Simulation summary

dissociative attachment process e + MoCl$_3$Br → Br + MoCl$_3$⁻ in the gas phase by ωB97M-V//ωB97X-D3(BJ) (remark: not checked against measurements) => minimum energy thermochemically required for the reaction at 0 K 0.10 eV
dissociative electron ionisation of an isolated ReO$_3$Br molecule giving neutral ReO$_3$, Br⁺ and 2 outgoing electrons by PBE0-D3(BJ)//ωB97X-D3(BJ) (remark: not checked against measurements) => minimum energy thermochemically required for the reaction at 0 K 15.40 eV